Computed values

Task: estimate the HISS result for a lithium-on-iridium substitution (LiIr) in A15 Mo3Ir (1 in 8).
Answer: density of states within about 0.4 eV of the Fermi energy 0.760 states/eV per atom

Task: estimate the PET-OMat-S (machine-learned potential) result for a nickel-on-aluminum substitution (NiAl) in Nb2AlC MAX phase (1 in 8).
Answer: substitution energy 1.17 eV

Task: estimate the DFT-HSE06 result for the (0 1 0) facet of Fe5Si in No. 65 (11.8 Å film) (remark: doubtful).
Answer: workfunction 4.89 eV

Q: What does DFT-HSE06 give for a neutral sulfur antisite on the tungsten site (SW) in a sheet of WMoS4 (24-atom cell, from the pure elements)?
A: The formation enthalpy is 7.01 eV.

Q: What does rev-vdW-DF2 give for a neutral titanium interstitial (Ti_i) in NbTi3O8 in No. 25 (24-atom cell)?
A: The density of states within about 0.4 eV of the Fermi energy is 0.663 states/eV per atom.

Task: estimate the DFT-PBEsol result for Cd substituting for Ru (site 1 of 3) in Ru7B3 in P63mc (1 in 28).
Answer: density of states within about 0.4 eV of the Fermi energy 0.843 states/eV per atom

Q: What does r2SCAN+D3(BJ) give for a cadmium-on-gallium substitution (CdGa) in Sc2RhGa3 in No. 194 (1 in 18)?
A: The substitution energy is 1.14 eV.

Q: What does DFT-HSE06 give for the (1 0 1) facet of RbSrCl2Br in No. 127 (4.7 Å film)?
A: The calculated direct gap Eg,dir is 5.333 eV.

Q: What does DFT-r2SCAN give for a neutral missing sulfur atom (VS) (site 3 of 3) in BeY3CrS7 in No. 173 (24-atom cell) (remark: not the ground state)?
A: The maximum host-atom displacement Δr_max is 0.576 angstrom.

Task: estimate the DFT-PBEsol result for Bi substituting for Cd in Cu2CdSnS4 in Pmn21 (1 in 4).
Answer: substitution energy 1.83 eV

Q: What does DFT-PBEsol give for a nickel-on-gold substitution (NiAu) (site 2 of 3) in Sr2Au4CuSi3 in No. 115 (1 in 12) (remark: doubtful: it relaxed to a cell whose proportions differ from the given one's by over 8%)?
A: The density of states within about 0.4 eV of the Fermi energy is 0.373 states/eV per atom.

Task: estimate the v2-sregTM result for the (0 0 1) facet of CsTeSe3 in No. 14 (6.5 Å film).
Answer: E_vac − E_CBM 3.31 eV

Q: What does MACE-MPA-0 (machine-learned potential) give for the (1 0 0) facet of V7Pt in No. 139 (4.2 Å film)?
A: The E_surf is 2.27 J/m^2.

Task: estimate the DFT-HSE06 result for a palladium-on-platinum substitution (PdPt) in BaPtGe3 in No. 107 (1 in 5).
Answer: substitution energy 0.38 eV

Task: estimate the SG4 result for a slab cut parallel to the (100) plane of SrZn2As2 (about 8 Å thick (on the ordered crystal's own axes), with Bi for the outermost As).
Answer: workfunction 3.51 eV

Q: What does DFT (LDA) give for the (11-20) facet of Ir2Rh7 in No. 162 (9.3 Å film)?
A: The density of states within about 0.2 eV of the Fermi energy is 1.360 states/eV per atom.

Task: estimate the MS0 result for Al2SeSTe in Cc (remark: doubtful).
Answer: harmonic average of the effective mass of holes over crystal directions 1.795 mₑ

Q: What does DFT-r2SCAN give for TiRhAs in F-43m?
A: The formation enthalpy is -1.02 eV atom⁻¹.

Q: What does r2SCAN+rVV10 give for a palladium-on-iridium substitution (PdIr) (site 1 of 3) in La2ScIr4Sb3 in No. 21 (1 in 12)?
A: The density of states within about 0.4 eV of the Fermi energy is 0.598 states/eV per atom.

Q: What does DFT-HSE06 give for the (11-20) surface of CaPuO4 in R-3m (3.8 Å film)?
A: The total magnetic moment per atom is 0.33 μB per atom.

Task: estimate the DFT-r2SCAN result for a titanium-on-calcium substitution (TiCa) in Ba3CaPd in No. 166 (1 in 7).
Answer: unit-cell edge length a 8.915 angstrom, cell parameter along the c axis 10.93 angstrom, avg. dopant–NN distance (12 neighbors) 4.329 angstrom and relative change in volume per atom -1.030 %

Task: estimate the DFT-r2SCAN result for Bi substituting for Sb in A15 V3Sb in Pm-3n (1 in 8).
Answer: unit-cell edge length a 4.916 angstrom, avg. dopant–NN distance (12 neighbors) 2.786 angstrom and relative change in volume per atom 0.686 %

Q: What does PET-MAD-S 1.6 (machine-learned potential) give for a neutral missing silver atom (VAg) in CaLa2Ag6 in No. 191 (27-atom cell, from the pure elements)?
A: The formation enthalpy is 0.90 eV.

Q: What does r2SCAN+D3(BJ)-ATM give for TaMo10 in C2/m?
A: The density of states within about 0.4 eV of the Fermi energy is 0.537 states/eV per atom.